Compound & Space group & System & Functional & Remark & Result \\
\hline
Ta5W3 & Im-3m & - & PET-MAD-S 1.6 (machine-learned potential) & - & bulk modulus 172 GPa \\
CdSnSCl2 & #63 & 2D form, 1 layer thick & r2SCAN & - & ionization potential 6.4 eV \\
TiPd & - & film with its surfaces parallel to the (010) planes, approximately 11 Å thick, indexed in the ordered unit cell, with Ni on the outermost Pd sites & HSE06 & - & work function 4.0 eV \\
(110)-oriented Sr$_2$Ca surface & I4/mmm & 14.5 Å thick layer & r²SCAN+D4 & - & density of states within about 0.2 eV of the Fermi level 1.256 states/eV per atom \\
ecandrewsite (ZnTiO$_3$) & - & Na$_{\mathrm{Ti}}$ defect, 1 in every 8 substituted & PBEsol+SOC & - & net spin moment of the cell 2.999 μB; largest spin moment on one atom 0.367 μB; largest orbital moment on one atom, in size 0.003 μB \\
Zr4TiZn & P4/mmm & (101) surface, 9.0 Å film & r2SCAN & - & mean distance to the nearest neighbour 2.965 Å; distance between the film's outermost nuclei 7.988 Å; shortest distance between two atoms 2.912 Å \\
CoInAgCu$_2$ & Cmcm & - & TM & doubtful: it includes the strain energy of another functional's geometry & energy of mixing from CoAg2Cu2 and CoIn2Cu2 in the I4/mmm structure -76.24 meV/atom \\
CaYAuGe & F$\bar{4}$3m & - & r2SCAN & - & density of states within about 0.4 eV of the Fermi level 0.303 states/eV per atom \\
Ti$_2$SnPtS$_8$ & P3m1 & neutral Pt$_{\mathrm{Ti}}$ defect (site 1 of 2), 36-atom supercell, referenced to the pure elements & LDA & doubtful: it includes the strain energy of another functional's geometry & formation energy 3.5 eV \\
ScRh3 & Pm-3m & (111) surface, 9.0 Å film & r2SCAN & - & surface energy 2.0 J/m2 \\
CuBSe2 & C2/m & Bi substituting for Se (4-fold site), 1 in 16 & PET-OMAD-S (machine-learned potential) & - & substitution energy 1.3 eV \\
L12 TaRh3 & Pm-3m & Pb substituting for Rh, 1 in 24 & r2SCAN & - & substitution energy 1.9 eV \\
Mg4ZrZn5 & P4/mmm & - & PBEsol & - & volume 17 Å³/atom \\
Gd3TaO7 & C2221 & - & PBEsol & - & largest spin moment on one atom 6.868 μB \\
Hf$_2$CoNi$_3$Si$_4$ & P$\bar{4}$m2 & neutral Ni$_{\mathrm{Hf}}$ defect, 40-atom supercell, referenced to the pure elements & r²SCAN+rVV10 & doubtful: it includes the strain energy of another functional's geometry & formation energy 3.6 eV \\
ZrSn$_2$S$_2$Se$_4$ & - & As$_{\mathrm{Se}}$ defect (site 4 of 4) in a sheet, 1 in every 12 substituted & PBEsol & - & theoretical gap between filled and empty levels 0.000 eV \\
Zr$_2$TiPdTe$_8$ & - & neutral Ti$_{\mathrm{Zr}}$ defect (site 2 of 2) in a sheet, 36-atom supercell, referenced to the pure elements & LDA & doubtful: it includes the strain energy of another functional's geometry & formation energy 0.7 eV \\
AgBiSBr$_2$ & Cmcm & neutral Bi$_{\mathrm{Ag}}$ defect, 30-atom supercell, referenced to the pure elements & LDA & doubtful: it includes the strain energy of another functional's geometry & formation energy 0.6 eV \\
InSiTe3 & C2/m & - & HSE06+D3 & - & lattice constant a 7.044 Å; lattice constant b 12.21 Å; lattice constant c 7.778 Å; density 5.473 g/cm³; mean distance to the nearest neighbour 2.561 Å; β of the conventional cell 107.4 ° \\
RhPd3As8 & R-3 & - & r2SCAN & - & lattice constant a 8.476 Å; lattice constant c 10.45 Å \\
Sc8Bi3AsTe4 & R-3m & neutral Bi-on-Te antisite (site 2 of 2), 32-atom cell & BEEF-vdW & - & density of states within about 0.4 eV of the Fermi level 0.544 states/eV per atom \\
Ti$_8$Ta$_6$Al & R$\bar{3}$ & - & PET-MAD-S 1.6 (machine-learned potential) & - & formation energy 0.0 eV/atom \\
Y5Cu4Al & P4/mmm & - & PBEsol & - & volume 21 Å³/atom \\
(001)-oriented InGa$_2$AlO$_6$ surface & C2/c & 5.2 Å thick layer & HSE06 & - & theoretical band gap 3.4 eV \\